DFT results

* TaSnC2 (P3m1), 4 + 4 superlattice: DFT-PBEsol average DOS within approximately ±0.4 eV of the Fermi level 0.251 states/eV per atom
* CuAgPdSn (Pm), 1 + 1 superlattice: DFT (LDA) average DOS within approximately ±0.4 eV of the Fermi level 0.353 states/eV per atom
* TaNbW2Mo2 (Aem2), 2 + 2 superlattice: DFT (LDA) average DOS within approximately ±0.4 eV of the Fermi level 0.518 states/eV per atom
* PtPdTe2Se2 (P2), 2 + 2 superlattice: rVV10 average DOS within approximately ±0.4 eV of the Fermi level 0.406 states/eV per atom
* Hf2ZrCN2 (P3m1): DFT-PBE average DOS within approximately ±0.4 eV of the Fermi level 0.267 states/eV per atom
* HfVO4 (I-4m2): DFT-PBEsol (remark: doubtful) average DOS within approximately ±0.4 eV of the Fermi level 0.440 states/eV per atom, spin polarization around the Fermi energy 91.76 %
* TiSnS2TeSe (P3m1), 2 + 2 superlattice: DFT (LDA) average DOS within approximately ±0.4 eV of the Fermi level 0.353 states/eV per atom
* LaYCF (R3m), 1 + 1 superlattice: DFT (LDA) average DOS within approximately ±0.4 eV of the Fermi level 0.336 states/eV per atom
* Hf2S2TeSe (Cm), 1 + 1 superlattice: DFT (LDA) average DOS within approximately ±0.4 eV of the Fermi level 0.146 states/eV per atom
* SnPbZrRuO6 (R3m), 1 + 1 superlattice: DFT-PBEsol average DOS within approximately ±0.4 eV of the Fermi level 0.339 states/eV per atom, spin polarization around the Fermi energy -59.42 %, maximum spin magnetic moment on a single atom 1.039 μB
* Ag4CoCuSn2 (Pm), 2 + 2 superlattice: DFT-PBEsol average DOS within approximately ±0.4 eV of the Fermi level 0.527 states/eV per atom, spin polarization around the Fermi energy -41.86 %, maximum spin magnetic moment on a single atom 1.345 μB
* MoWGe2Si2 (P4mm), 1 + 1 superlattice: DFT-PBEsol average DOS within approximately ±0.4 eV of the Fermi level 0.180 states/eV per atom
* TiTaC (Cmmm): LAK average DOS within approximately ±0.4 eV of the Fermi level 0.399 states/eV per atom
* Ni3SeS (R32), 2 + 2 superlattice: DFT-PBE average DOS within approximately ±0.4 eV of the Fermi level 0.487 states/eV per atom
* Fe2Co2PdPtNi2 (Pmmm), 2 + 2 superlattice: DFT-PBE average DOS within approximately ±0.4 eV of the Fermi level 0.766 states/eV per atom, spin polarization around the Fermi energy -52.79 %, maximum spin magnetic moment on a single atom 2.942 μB
* MgScAu6 (P-6m2), 1 + 1 superlattice: DFT-r2SCAN average DOS within approximately ±0.4 eV of the Fermi level 0.376 states/eV per atom